When Cu on W's site in W [Im-3m] is calculated with PBEsol (remark: this method missed its lab check), the V<sub>rel</sub> is -3.0 Å3, the biaxial strain coefficient of the formation energy, (110) plane, tensile strain positive is 71 meV/% and the ∂E<sub>form</sub>/∂ε for [100] uniaxial loading with free lateral relaxation, tensile strain positive is 27 meV/%.

We ran DD-r2SCAN on a substitutional Mn impurity at the Si site in 4H-silicon carbide (in its lowest form at each charge) (remark: not checked against measurements) and found that its relaxation volume (charge state -1, electron reservoir at the VBM) is 5.3 Å3, its Ω<sub>rel</sub> for q = -1 with E<sub>F</sub> at the conduction-band minimum is 4.9 Å3, its strain derivative of the defect formation energy, dE_f/dε, for biaxial tension in the (001) plane, q = -1, E<sub>F</sub> at the VBM is -184 meV/% and its linear coefficient of E<sub>f</sub>(ε) for uniaxial stress in the [100] direction, ε > 0 in tension, charge state -1, ε<sub>F</sub> at the VBM is -73 meV/%.

When an interstitial Cu atom in c-silicon (in the lowest form on its migration path) is calculated with HSE06 (remark: the same calculation in r2SCAN missed its lab check), the relaxation volume (charge state +1, electron reservoir at the VBM) is 6.3 Å3 and the Ω<sub>rel</sub> for q = +1 with E<sub>F</sub> at the conduction-band minimum is 3.4 Å3.

We ran DD-r2SCAN on N on O's site next to interstitial Cu in alpha-quartz SiO2 [P3221] (in its lowest form at each charge) (remark: not checked against measurements) and found that its relaxation volume (charge state +1, electron reservoir at the VBM) is 13.5 Å3 and its Ω<sub>rel</sub> for q = +1 with E<sub>F</sub> at the conduction-band minimum is 34.1 Å3.